Calculated properties

We ran r2SCAN+rVV10 on r2SCAN geometries on Ti_i in amorphous Al2O3 (charge +3, Fermi level at mid-gap, mean over cells' lowest sites) (remark: not checked against measurements; a learned potential made the glass) and found that its insertion energy relative to bulk Ti is -1.70 eV and its solution energy referenced to the isolated Ti atom is -6.58 eV. We ran PBEsol on HSE06 geometries on the Si–Sc complex (SiHf–ScHf) in monoclinic hafnium oxide (space group P2_1/c, No. 14) (charge -2, spin 1/2, about C1 symmetry, nucleus: Hf with 7 O at 2.03 to 2.25 Å, 3.44 Å from the atom with the most spin) (remark: the isotropic part lacks core polarization) and found that its ¹⁷⁷Hf isotropic hyperfine parameter a_iso is 14.5 MHz and its dipolar ¹⁷⁷Hf hyperfine coupling constant T (A∥ = a_iso + 2T) is 1.02 MHz. When the band of the Si-O stretch of OH bonded to Si (3 modes per cell) at the reacting site after the step O-HfCl3* + N2H4 → O-HfCl2(NHNH2)* + HCl (earlier: HfCl4 binds at O-H and loses Cl as HCl) on α-cristobalite SiO2(101) slab bearing 4.9 single silanols (≡Si-OH) per square nanometer of surface (1.6 nm² cell) is calculated with r2SCAN+rVV10 (remark: such values missed their lab check in r2SCAN+rVV10; the product may have lower forms), the harmonic wave number of the lowest-energy mode in the band is 940 cm^-1 and the highest harmonic normal-mode frequency within the band is 980 cm^-1. We ran PBEsol on HSE06 geometries on the Ga–Al complex (GaZr–AlZr) in m-zirconia (charge -1, spin 1/2, about C1 symmetry, nucleus: Zr with 7 O at 2.03 to 2.29 Å, 2.23 Å from the atom with the most spin) (remark: this charge is never the stable one; the isotropic part is numerically unsure by about 3 MHz; the isotropic part lacks core polarization) and found that its isotropic ⁹¹Zr HFCC is 5.62 MHz. We ran r2SCAN+rVV10 on the band of the Si-H stretch of SiH bonded to three Si (3 modes per cell) at the reacting site after the step Si-H* + Hf(OMe)4 → Si-Hf(OMe)3* + MeOH on Si(100)-(2×1), with one H on each dimer atom (1.2 nm² cell) (remark: the product may have lower forms) and found that its harmonic wave number of the lowest-energy mode in the band is 2124 cm^-1 and its highest harmonic normal-mode frequency within the band is 2139 cm^-1. We ran rev-vdW-DF2 on HCO adsorbed on Mo(110) precovered with 1.7 C6H6 per nm² (1.75 nm² cell) and found that its net Bader charge of the adsorbate is -1.22 e, its adsorption-induced work function shift Δφ is 0.02 eV and its wavenumber of the stiffest harmonic adsorbate mode is 2878 cm^-1. When TiN(100) with P in subsurface interstitial sites (1.4 P atoms/nm², most stable site 2.15 to 4.3 Å deep) is calculated with rev-vdW-DF2 (remark: metastable, as a structure with a displaced host atom lies over 1 eV lower), the vertical offset of P above the highest atoms of the clean substrate is -3.13 Å, the nearest-neighbor P–N distance is 1.66 Å, the nearest-neighbor P–Ti distance is 2.12 Å and the Bader net atomic charge Q(P) is 0.28 e. We ran HSE06 on r2SCAN geometries on an O atom (bonded to 4 In; 3.23 Å from the defect) at interstitial H (charge -1; as a hydroxyl; nearest metals In at 2.3 Å, In at 2.4 Å, In at 2.7 Å, In at 2.9 Å and In at 2.9 Å) in a-InGaO (In:Ga = 3:1) (remark: such values missed their lab check; a learned potential made the glass; metals trap two of the electrons, and in HSE06 such forms are almost never as stable as charge +1) and found that its oxygen-17 quadrupolar coupling C_Q is -2.20 MHz. When a shorted capacitor of wurtzite Al0.67Sc0.33N (0001) between Pt(111) electrodes (8 cation planes thick, ordered alloy with zigzag chains of the rarer cation, fcc Pt strained to fit the film, single domain, with 1/3 F added for each outermost cation at its top interface, at the bottom electrode) is calculated with TASK on r2SCAN+rVV10 geometries (remark: the same calculation in r2SCAN+rVV10 missed its lab check; an interface reacted; includes any change in the interface's bonding), the ΔΦB for electrons (P away from electrode − P toward electrode) is -0.48 eV. We ran r2SCAN+rVV10 on aniline adsorbed on GaN(0001), with H on three in four of the top Ga atoms (coverage 0.95 per nm², intact) (remark: the slab has an unscreened polarization field; a bond of the surface opens) and found that its net Bader charge of the adsorbate is 0.14 e and its vacuum-level change caused by the adsorbate is -1.26 eV. When the reaction Al(EtCp)I* → Al(EtCp)* + I* on Al-terminated NiAl(100) is calculated with optB88-vdW//rev-vdW-DF2 (remark: the same calculation in rev-vdW-DF2 missed its lab check; an adsorbate's ring lies on the surface, and has nearly left its metal; close to its periodic image, so may depend on the cell's size), the reaction barrier measured from the adsorbed reactant is 0.18 eV. When the Ca–Ca complex (CaLa–CaLa) in rhombohedral perovskite lanthanum aluminate (in its lowest form at each charge) is calculated with HSEsol (remark: rough, as the host's stress is far from linear; the supercell may bias an open shell's anisotropy; not checked against measurements), the lowest principal value of the defect elastic dipole, q = +1, Fermi energy at the valence-band maximum (expansion positive) is -11.5 eV, the elastic dipole tensor, middle principal component, q = +1, EF at VBM, positive if the defect expands the lattice is -3.9 eV and the P_max(q = +1, EF = E_VBM), largest eigenvalue of the elastic dipole tensor (positive = expansion) is 2.5 eV. We ran a collision-limit estimate on CCSD(T)//PBE0-D3(BJ) on the gas-phase reaction Mo(CO)5(PF3) → Mo(CO)4(PF3) + CO (remark: not checked against measurements) and found that its upper limit of log10 k∞ (k∞ in s⁻¹) at 200 °C is 0.4, its upper limit of log10 k∞ (k∞ in s⁻¹) at 300 °C is 3.5 and its upper limit of log10 k∞ (k∞ in s⁻¹) at 400 °C is 5.7. We ran LAK on r2SCAN geometries on an O atom (bonded to 1 In and 2 Ga; to 2 In and 2 Ga without the defect; 3.40 Å from the defect) at an O vacancy (charge +2; the missing O was bonded to 3 Ga; nearest metals Ga at 2.4 Å, Ga at 2.7 Å, Ga at 2.9 Å, Ga at 3.3 Å and Ga at 3.5 Å) in amorphous In-Ga-Zn-O (In:Ga:Zn = 1:4:1) (remark: such values missed their lab check; a learned potential made the glass) and found that its oxygen-17 quadrupolar coupling C_Q is 4.29 MHz. We ran PBEsol on non-polar orthorhombic (Pbcn) HfO2 with Sn on 6.25% of the cation sites (clamped to the polar phase's (001) plane at +2% biaxial strain, in its own lowest orientation, one quasi-random Hf30Sn2O64 cell) (remark: not checked against measurements) and found that its calculated energy band gap (counting any defect levels) is 3.7 eV. When a Ge atom (bonded to 4 Si at 2.39 to 2.40 Å; 3.8 Å from the defect's centre; 0.7 Å into the Si0.5Ge0.5 from the interface) at a Si vacancy (charge -1; spin moment 1 μB; 3.5 Å into the Si0.5Ge0.5 from the interface) in a stack of coherently strained Si0.5Ge0.5 on (001) silicon is calculated with HSE06 ΔSCF (remark: atoms' shifts narrowly missed their lab check; one small model of the interface; the mean of any spin-split line), the Ge 2p binding energy minus its average over interior sites of the Si0.5Ge0.5 without the defect is -0.41 eV. We ran PBEsol on HSE06 geometries on N at an interstitial site (N_i) in bixbyite indium oxide (charge +2, spin 1/2, about C1 symmetry, nucleus: In with 6 O at 2.10 to 2.27 Å, 2.85 Å from the atom with the most spin) (remark: the isotropic part lacks core polarization) and found that its A_iso(¹¹⁵In) is 107 MHz and its axial component of the ¹¹⁵In hyperfine tensor, (A∥ − a_iso)/2 is 3.39 MHz. We ran RPBE on r2SCAN geometries on vacancy-mediated migration of Cd in RuSi (ruthenium monosilicide) (space group Pm-3m, No. 221) (on Si's site, paired with a vacancy of Si) (remark: not checked against measurements; activation energies built on it missed their lab check) and found that its activation energy for migration in three dimensions is 1.94 eV and its energy of the highest solute–vacancy exchange transition state above the lowest-energy solute–vacancy pair is 1.94 eV. We ran PBE0-D3(BJ)//ωB97X-D3(BJ) on the gas-phase ligand exchange WOCl4 + GeH4 → WH(O)Cl3 + GeH3Cl (remark: not checked against measurements; part of the path wasn't followed, so the barrier may be higher) and found that its H(TS) − H(separated reactants) at 298 K on the singlet (S = 0) surface is 87.6 kJ mol⁻¹. We ran DD-PBE0 on HSE06 geometries on the Ti–Ge complex (TiAl–GeAl) in wurtzite aluminum nitride (charge -1, spin 1/2, about Cs symmetry, nucleus: N with 3 Al at 1.86 to 1.88 Å and 1 Ti at 2.06 Å, 2.06 Å from the atom with the most spin, mean of 2 alike) and found that its ¹⁴N isotropic hyperfine coupling constant is -1.56 MHz, its ¹⁴N dipolar HFCC A_dip (A∥ = A_iso + 2A_dip) is 1.07 MHz, its ¹⁴N quadrupole coupling constant e²qQ/h is -0.63 MHz and its net spin within the atom's Voronoi cell is 0.024 electrons. When the Σ11 (113)[1-10] symmetric tilt grain boundary in L1₂ Al3Sc with Ti at the Al site (0.9 solute atoms per nm²) is calculated with r²SCAN, the shortest Ti–Al interatomic distance is 2.91 Å, the shortest Ti–Sc interatomic distance is 2.93 Å, the Bader partial charge on the Ti solute is 0.60 e and the segregation-induced normal expansion of the grain boundary, relative to the undecorated boundary is 0.03 Å. We ran optB88-vdW//rev-vdW-DF2 on the cyclic surface species cyclo[C(CH2)CHCHCHCH] on the mixed hafnium/nitrogen-terminated HfN(100) face (remark: the same calculation in rev-vdW-DF2 missed its lab check on binding energies) and found that its Gibbs free energy change on adsorption (harmonic) at 200 °C and 10 Pa is -2.14 eV, its Gibbs free energy change on adsorption (harmonic) at 300 °C and 10 Pa is -1.87 eV and its Gibbs free energy change on adsorption (harmonic) at 400 °C and 10 Pa is -1.60 eV. When the Ti–B complex (TiMg–BMg) in B1 magnesium oxide (charge +1, spin 1, about C1 symmetry, nucleus: O with 5 Mg at 2.05 to 2.13 Å and 1 Ti at 2.20 Å, 2.2 Å from the atom with the most spin) is calculated with r2SCAN on HSE06 geometries (remark: in a test radical the isotropic part was over 25% off the all-electron value), the ¹⁷O Fermi contact term is -2.21 MHz and the A_dip(¹⁷O) (A∥ = A_iso + 2A_dip) is 1.22 MHz. We ran HSE06 on the vacancy–S complex (VC–SC) in 4H-silicon carbide (on the hexagonal site of C and the quasi-cubic site of C, net spin 0 μB at charge +2 and 1 μB at charge +1) (remark: such energies were too low in their lab check) and found that its Eem for electron capture at q = +2 (vertical, if radiative) is 0.86 eV, its vertical excitation energy from the defect level to the CBM, initial charge state +1 is 2.30 eV, its vertical luminescence energy for valence-band hole capture, initial defect charge +1 is 0.84 eV and its Franck-Condon photoionization energy for hole release from charge +2 is 2.28 eV. When Cl at an interstitial site (Cl_i) in WN (tungsten mononitride) (space group Pm-3m, No. 221) (most stable site, Cl takes a site of N and pushes that atom out, Cl next to 4 W and 8 N, host N displaced off the lattice sites, Cl taken from Cl2 gas) is calculated with PBEsol on rescaled r2SCAN geometries (remark: not checked against measurements; the lowest interstitial has a host atom off its site, which may take a high barrier to reach; in the undisturbed crystal it would dissolve less, bind to vacancies much more strongly and perhaps move faster), the solution energy E_sol excluding zero-point energy is 2.98 eV and the zero-point-corrected dissolution energy (zero-point term from r²SCAN) is 3.03 eV. When a P dopant on a Zn site (PZn) in ordered Mg0.5Zn0.5Se (space group P-4m2, No. 115) (an ordered alloy) is calculated with r2SCAN+rVV10, the local magnetic moment on the P atom in charge state +2, within its PAW sphere is 0.13 μ_B, the local magnetic moment on the P atom in charge state 0, within its PAW sphere is 0.29 μ_B and the local magnetic moment on the P atom in charge state -2, within its PAW sphere is 0.32 μ_B. We ran binary-encounter-Bethe (BEB) theory on G0W0 levels//ωB97X-D3(BJ) on gaseous HfCp(NMe2)2 (name: (cyclopentadienyl)bis(dimethylamido)hafnium) (remark: not checked against measurements) and found that its electron-impact ionization rate constant (Maxwellian EEDF, Te = 2 eV) is 3.2e-15 m³/s, its electron-impact ionization rate constant (Maxwellian EEDF, Te = 3 eV) is 1.5e-14 m³/s, its electron-impact ionization rate constant (Maxwellian EEDF, Te = 5 eV) is 6.8e-14 m³/s and its electron-impact ionization rate constant (Maxwellian EEDF, Te = 10 eV) is 2.9e-13 m³/s. When the reaction CuI* → Cu* + I* on Al-terminated θ-CuAl2(001) precovered with 15.7 Al per nm² (1.46 nm² cell) is calculated with optB88-vdW//rev-vdW-DF2 (remark: the same calculation in rev-vdW-DF2 missed its lab check on clean surfaces' barriers; the surface itself rearranges), the apparent activation energy relative to the gas-phase reactant is -3.39 eV and the change in transition-state energy from the clean surface, with both energies relative to the gas is -0.49 eV. We ran HSE06 on a C dopant on a La site (CLa) in hexagonal lanthanum oxide (net spin 3 μB at charge +4 and 2 μB at charge +3, in a metastable form at charge +3) (remark: it has rearranged away from the named sites; the same atoms are lower as another defect; the spin is unsure) and found that its ΔQ (+4/+3) is 3.75 amu^½ Å and its maximum atomic displacement between charge states +4 and +3 is 0.20 Å. We ran PBEsol ΔSCF on r2SCAN+rVV10 geometries on a C atom (in C7H20NSi, which has no bond to the surface; bonded to 3 H and Si; C-Si 1.87 Å) of reacted SiMe3(NEt2) (turned into C7H20NSi (with H from the slab, with no bond to the surface)) on hydroxyl-covered anatase TiO2(001) with a terminal OH density of 4.7 × 10¹⁴ cm⁻² (coverage 0.78 per nm²) (remark: not checked against measurements; the real surface's full reconstruction is left out; other products may be lower) and found that its core-level C 1s binding-energy shift (relative to C bonded to 3 H and Si in gaseous SiMe3(NEt2)) is 1.31 eV. When a Cd dopant on a Si site (CdSi) in β-silicon nitride (charge -2) is calculated with r²SCAN, the Cd-N bond length (2 nearest N atoms) is 2.07 Å, the Cd–N bond-stretching force constant (2 nearest N neighbours) is 12.2 eV/Å², the interatomic distance r(Cd–N) to the 3rd through 4th closest N atoms is 2.09 Å and the Cd–N bond-stretching force constant k (3rd–4th closest N atoms) is 10.8 eV/Å². We ran HSE06 ΔSCF on r2SCAN geometries on a Ga atom (neighbours O at 1.82, 1.85 and 1.86 Å; H at 1.57 Å; nearest metal Ga at 3.14 Å; 1.57 Å from the defect) at an O vacancy holding one H (charge -1; as H on metal; the missing O was bonded to 1 In and 2 Ga; nearest metals In at 1.7 Å, Ga at 1.9 Å, Ga at 2.4 Å, In at 3.2 Å and Ga at 3.4 Å) in a-InGaO (In:Ga = 2:1) (remark: not checked against measurements; a learned potential made the glass; it may ionize in a larger cell; metals trap two of the electrons, and in HSE06 such forms are almost never as stable as charge +1; without the cell's charged background, about 0.2 eV higher per unit of positive charge) and found that its gallium 2p core-level binding energy minus its mean value in the film without defects is -0.52 eV.